crystal	system	theory	remark	result
reaction Si₂H₆* → SiH₃SiH₂* + H* on Si-terminated NbSi₂(101̄2) precovered with 7.8 CH₃ per nm²	1.53 nm² of surface per periodic cell	RPBE//rev-vdW-DF2	the surface itself rearranges; the layer rearranges into a higher form than its reference, and a lower one may exist; may include a further rebuilding of the surface; any barrier to entering the layer is left out; only an estimate, as no saddle converged	Ea,app (from the gas-phase reactant) 1.07 eV
reaction Si2Cl6* → 2 SiCl3* on Si-terminated PtSi(011) (axes b < a < c) precovered with 5.7 Cl per nm²	1.58 nm² of surface per periodic cell	rev-vdW-DF2	this method missed its lab check on clean surfaces' barriers; the layer rearranges into a higher form than its reference, and a lower one may exist; a lower path, on which other bonds change too, may exist	Ea,app (from the gas-phase reactant) 3.36 eV
elementary step HCOOH* → HCO* + OH* over Ir(211) at an (EtCp) precoverage of 1.6 per nm²	1.82 nm² of surface per periodic cell	rev-vdW-DF2	this method missed its lab check on clean surfaces' barriers; any barrier to entering the layer is left out	Ea,app (from the gas-phase reactant) -0.53 eV
reaction Al(N(CH3)2)3* → Al(N(CH3)2)2* + N(CH3)2* on Al-terminated θ-CuAl2(001) precovered with 2.2 hfac per nm²	1.83 nm² cell, hfac: hexafluoroacetylacetonate	RPBE//rev-vdW-DF2	the layer has a lower arrangement that the search missed; the surface itself rearranges; the layer rearranges into a higher form than its reference, and a lower one may exist; the search may have missed a lower arrangement of the layer	Ea,app (from the gas-phase reactant) 3.41 eV
surface reaction CH₃CH₂OH_ads → CH₃CH₂O_ads + H_ads on Mo(110) with 10.7 × 10¹⁴ cm⁻² of preadsorbed CO	1.12 nm² of surface per periodic cell	r²SCAN+rVV10//rev-vdW-DF2	the same calculation in rev-vdW-DF2 missed its lab check on clean surfaces' barriers; any barrier to entering the layer is left out	Ea,app (from the gas-phase reactant) -0.32 eV
*RuOF₄ → *RuOF₃ + *F on Ru(0001) predosed with aluminum to 13.8 atoms nm⁻²	1.02 nm² of surface per periodic cell	optB88-vdW//rev-vdW-DF2	the same calculation in rev-vdW-DF2 missed its lab check on clean surfaces' barriers; further bonds break past the saddle	Ea,app (from the gas-phase reactant) -7.88 eV; change in transition-state energy from the clean surface, with both energies relative to the gas -3.43 eV
reaction ScCp3* → ScCp2* + (Cp)* on Al/Sc-terminated Al3Sc(111) precovered with 2.5 CH3CH(CH2)CH3 per nm²	2.03 nm² of surface per periodic cell	optB88-vdW//rev-vdW-DF2	the same calculation in rev-vdW-DF2 missed its lab check on clean surfaces' barriers; the barrier may be too high, as the path starts above the reactants' lowest state; any barrier to entering the layer is left out; only an estimate, as no saddle converged	Ea,app (from the gas-phase reactant) -1.11 eV
loss of C₂H₅ from adsorbed Al(C₂H₅)₃, giving Al(C₂H₅)₂* and C₂H₅*, on Al-terminated Al₃Ti(110) already carrying 2.9 N(CH₃)₂ per nm²	1.4 nm² of surface per periodic cell	optB88-vdW//rev-vdW-DF2	the same calculation in rev-vdW-DF2 missed its lab check on clean surfaces' barriers; any barrier to entering the layer is left out	Ea,app (from the gas-phase reactant) -0.47 eV
dissociation of adsorbed SiH₃N(CH₃)₂ into adsorbed SiH₂N(CH₃)₂ and H on the Si-terminated C54-TiSi₂(111) surface precovered with 1.7 C₆H₆/nm²	1.82 nm² of surface per periodic cell	RPBE//rev-vdW-DF2	any barrier to entering the layer is left out	Ea,app (from the gas-phase reactant) 0.04 eV
reaction Ru(dmbd)(CO)3* → Ru(CO)3* + dmbd* on Al-terminated RuAl(100) precovered with 1.2 dmbd per nm²	1.61 nm² cell, dmbd: 2,3-dimethylbutadiene	rev-vdW-DF2	this method missed its lab check on clean surfaces' barriers; any barrier to entering the layer is left out	Ea,app (from the gas-phase reactant) -0.61 eV
decomposition of Si₂Cl₆* to SiCl₂SiCl₃* + Cl* over Co/Si-terminated CoSi(100) in the presence of coadsorbed CO (3.4 nm⁻²)	1.17 nm² of surface per periodic cell	optB88-vdW//rev-vdW-DF2	the same calculation in rev-vdW-DF2 missed its lab check on clean surfaces' barriers; any barrier to entering the layer is left out	Ea,app (from the gas-phase reactant) -1.14 eV
the reaction CH3CH2I* → CH3CHI* + H* on Rh(111) precovered with 6.0 Cl per nm²	1.01 nm² cell	RPBE//rev-vdW-DF2	any barrier to entering the layer is left out	Ea,app (from the gas-phase reactant) 1.50 eV
reaction Ni(iPr-dad)2* → Ni(iPr-dad)* + iPr-dad* on Ni/Si-terminated NiSi(111) precovered with 1.3 N(CH3)2 per nm²	1.54 nm² cell, iPr-dad: 1,4-diisopropyl-1,4-diazabutadiene	r²SCAN+rVV10//rev-vdW-DF2	the same calculation in rev-vdW-DF2 missed its lab check on clean surfaces' barriers; the barrier may be too high, as the path starts above the reactants' lowest state; any barrier to entering the layer is left out; DFT didn't follow the whole path	Ea,app (from the gas-phase reactant) -1.36 eV
WOF₄* dissociation into WOF₃* and F* on the Si-terminated (112) surface of tetragonal WSi₂ with 18.5 preadsorbed W atoms per nm²	1.24 nm² of surface per periodic cell	rev-vdW-DF2	this method missed its lab check on clean surfaces' barriers; the layer is metastable; only an estimate, as no saddle converged	Ea,app (from the gas-phase reactant) -5.41 eV
surface step Rh(CH₂CHCH₂)(CO)₂* → Rh(CH₂CCH₂)(CO)₂* + H* on the Si-terminated (011) facet of MnP-structured RhSi (axis convention b < a < c) at 12.6 Si/nm² precoverage	1.58 nm² of surface per periodic cell	RPBE//rev-vdW-DF2	the barrier may be too high, as the path starts above the reactants' lowest state; the search may have missed a lower arrangement of the layer	Ea,app (from the gas-phase reactant) 1.51 eV; change in transition-state energy from the clean surface, with both energies relative to the gas 0.83 eV
the reaction Ni(tmeda)Cl2* → NiCl2* + tmeda* on Al/Ni-terminated NiAl(110) precovered with 21.9 Ni per nm²	1.64 nm² cell, tmeda: tetramethylethylenediamine	RPBE//rev-vdW-DF2	may include the slab's own magnetism; the path may rise further; only an estimate, as no saddle converged; may be bound too weakly, as this method favours another spin; the top lies below the separated reactants or products	Ea,app (from the gas-phase reactant) -0.84 eV
reaction Co(Me-amd)2* → Co(Me-amd)* + Me-amd* on Si-terminated CoSi2(111) precovered with 8.1 Cl per nm²	1.49 nm² cell, Me-amd: N,N'-dimethylacetamidinate	rev-vdW-DF2	this method missed its lab check on clean surfaces' barriers; the surface itself rearranges; the layer rearranges into a higher form than its reference, and a lower one may exist; only an estimate, as no saddle converged	Ea,app (from the gas-phase reactant) 1.26 eV
the reaction SiHCl3* → SiCl3* + H* on Ni-terminated δ-Ni2Si(100) (axes b < a < c) precovered with 22.9 Ni per nm²	1.05 nm² cell	rev-vdW-DF2	this method missed its lab check on clean surfaces' barriers; the saddle is mainly another motion than the bond's breaking	Ea,app (from the gas-phase reactant) -0.97 eV
SiCl₂I₂* → SiClI₂* + Cl* on the Si-terminated Mo₅Si₃(110) surface	-	RPBE//rev-vdW-DF2	DFT didn't follow the whole path	Ea,app (from the gas-phase reactant) 0.46 eV
bond cleavage in AlCl₃* yielding AlCl₂* and Cl* on the Al/Rh-terminated (110) facet of RhAl decorated with Rh adatoms at 15.8 nm⁻²	1.01 nm² of surface per periodic cell	optB88-vdW//rev-vdW-DF2	the same calculation in rev-vdW-DF2 missed its lab check on clean surfaces' barriers	Ea,app (from the gas-phase reactant) -2.25 eV
the reaction AlH3(N(CH3)3)* → AlH2(N(CH3)3)* + H* on Al/Ir-terminated IrAl(110) precovered with 3.9 Al per nm²	1.02 nm² cell	optB88-vdW//rev-vdW-DF2	the same calculation in rev-vdW-DF2 missed its lab check on clean surfaces' barriers; the barrier may be far too high, as the path may not begin at the reactant's lowest pose; the saddle has no imaginary mode on a rigid slab; an earlier saddle may be higher	Ea,app (from the gas-phase reactant) -1.68 eV; change in transition-state energy from the clean surface, with both energies relative to the gas 1.63 eV
the reaction HCOOH* → COOH* + H* on Co(0001)	-	optB88-vdW//rev-vdW-DF2	the same calculation in rev-vdW-DF2 missed its lab check; the barrier may be far too high, as the path may not begin at the reactant's lowest pose; the saddle is mainly another motion than the bond's breaking	Ea,app (from the gas-phase reactant) -0.25 eV